According to LAK on r²SCAN geometries, a Zn atom (bonded to 4 O at 1.97 to 1.99 Å) in a-In–Ga–Zn–O with cation ratio In:Ga:Zn = 1:3:6 (defect-free, melt-quenched sample 4) (remark: such values missed their lab check; a learned potential made the glass) has a ⁶⁷Zn quadrupole coupling constant (C_Q) of -9.8 MHz.

At the r2SCAN level, a Zn atom (bonded to 4 O; 3.74 Å from the defect) at an O vacancy holding one H (charge +1; as H on metal; the missing O was bonded to 1 In, 1 Ga and 1 Zn; nearest metals In at 2.1 Å, Zn at 2.4 Å, Ga at 3.3 Å, In at 3.5 Å and Zn at 3.7 Å) in low-density a-InGaZnO4 (ρ = 5.24 g/cm³) (remark: such values missed their lab check; a learned potential made the glass; includes a lasting rearrangement of the glass; the sign means little, as η is near 1) shows a ⁶⁷Zn quadrupole coupling constant (C_Q) of 18.0 MHz and an asymmetry parameter of the nuclear quadrupole interaction of 0.98.

According to LAK on r²SCAN geometries, a Zn atom (bonded to 4 O; 3.13 Å from the defect) at interstitial H (charge +1; as a hydroxyl; nearest metals Zn at 2.3 Å, Zn at 2.5 Å, In at 2.5 Å, In at 2.7 Å and In at 2.9 Å) in a-In–Ga–Zn–O with cation ratio In:Ga:Zn = 5:1:6 (remark: such values missed their lab check; a learned potential made the glass) has a ⁶⁷Zn quadrupole coupling constant (C_Q) of -17.6 MHz.

According to r2SCAN, a Zn atom (bonded to 4 O and 1 H; to 4 O without the defect; 1.72 Å from the defect) at interstitial H (charge -1; as H on metal; nearest metals Zn at 1.7 Å, Zn at 1.7 Å, In at 2.6 Å, Zn at 2.8 Å and Zn at 3.0 Å) in a-InZnO (In:Zn = 1:3) (remark: such values missed their lab check; a learned potential made the glass; usually not the lowest form at this charge; includes a lasting rearrangement of the glass) has a ⁶⁷Zn quadrupole coupling constant (C_Q) of -9.7 MHz and an asymmetry parameter of the nuclear quadrupole interaction of 0.70.

According to r2SCAN, a Zn atom (bonded to 4 O at 1.90 to 2.00 Å) in a-InZnO (In:Zn = 1:1) (defect-free, melt-quenched sample 4) (remark: such values missed their lab check; a learned potential made the glass) has a ⁶⁷Zn quadrupole coupling constant (C_Q) of -13.4 MHz and an asymmetry parameter of the nuclear quadrupole interaction of 0.75.

According to HSE06 on r²SCAN geometries, a Zn atom (bonded to 4 O; 3.35 Å from the defect) at an O vacancy (charge 0; the missing O was bonded to 3 In; nearest metals In at 2.0 Å, In at 2.1 Å, In at 2.3 Å, In at 2.9 Å and Zn at 3.2 Å) in a-In–Ga–Zn–O with cation ratio In:Ga:Zn = 10:1:1 (remark: such values missed their lab check; a learned potential made the glass; it may ionize in a larger cell) has a ⁶⁷Zn quadrupole coupling constant (C_Q) of 27.1 MHz.

At the r2SCAN level, a Zn atom (with a share of the trapped electrons; neighbours O at 1.92, 1.92 and 1.98 Å; nearest metal Ga at 2.51 Å; 4.36 Å from the defect) at an O vacancy holding one H (charge -1; as H on metal; the missing O was bonded to 2 In, 1 Ga and 1 Zn; nearest metals In at 2.0 Å, In at 2.2 Å, Ga at 2.2 Å, Zn at 2.3 Å and Ga at 3.5 Å) in a-In–Ga–Zn–O with cation ratio In:Ga:Zn = 1:3:2 (remark: such values missed their lab check; a learned potential made the glass; metals trap two of the electrons, and in HSE06 such forms are almost never as stable as charge +1) shows a ⁶⁷Zn quadrupole coupling constant (C_Q) of -13.3 MHz and an asymmetry parameter of the nuclear quadrupole interaction of 0.14.

At the HSE06 on r²SCAN geometries level, a Zn atom (bonded to 4 O at 1.95 to 2.10 Å) in a-InZnO (In:Zn = 1:5) (defect-free, melt-quenched sample 1) (remark: such values missed their lab check; a learned potential made the glass) shows a ⁶⁷Zn quadrupole coupling constant (C_Q) of 29.6 MHz.

At the LAK on r²SCAN geometries level, a Zn atom (bonded to 4 O at 1.90 to 2.06 Å) (the lower in coupling of 2 such) in a-In–Ga–Zn–O with cation ratio In:Ga:Zn = 1:1:4 (defect-free, melt-quenched sample 2) (remark: such values missed their lab check; a learned potential made the glass) shows a ⁶⁷Zn quadrupole coupling constant (C_Q) of -25.2 MHz.

According to r²SCAN with semicore states, a Zn atom (bonded to 4 O at 1.94 to 2.10 Å) in a-In–Ga–Zn–O with cation ratio In:Ga:Zn = 1:1:2 (defect-free, melt-quenched sample 6) (remark: such values missed their lab check; a learned potential made the glass; the sign means little, as η is near 1) has a ⁶⁷Zn quadrupole coupling constant (C_Q) of -18.1 MHz.

At the HSE06 on r²SCAN geometries level, a Zn atom (bonded to 4 O; 3.66 Å from the defect) at an O vacancy holding one H (charge -1; as H on metal; the missing O was bonded to 1 In and 2 Ga; nearest metals Ga at 1.9 Å, In at 2.0 Å, Ga at 2.7 Å, Zn at 3.1 Å and Zn at 3.3 Å) in amorphous In-Ga-Zn oxide (In:Ga:Zn = 2:1:1) (remark: such values missed their lab check; a learned potential made the glass; it may ionize in a larger cell; metals trap two of the electrons, and in HSE06 such forms are almost never as stable as charge +1) shows a ⁶⁷Zn quadrupole coupling constant (C_Q) of -23.7 MHz.

At the HSE06 on r²SCAN geometries level, a Zn atom (bonded to 4 O; 2.46 Å from the defect) at an O vacancy holding two H (charge +2; as one H on metal and a hydroxyl; the missing O was bonded to 1 In, 2 Ga and 1 Zn; nearest metals Zn at 1.8 Å, In at 2.0 Å, Ga at 2.4 Å, Ga at 2.8 Å and Ga at 3.2 Å) in a-In–Ga–Zn–O with cation ratio In:Ga:Zn = 1:2:1 (remark: such values missed their lab check; a learned potential made the glass; includes a lasting rearrangement of the glass; the sign means little, as η is near 1) shows a ⁶⁷Zn quadrupole coupling constant (C_Q) of 12.7 MHz.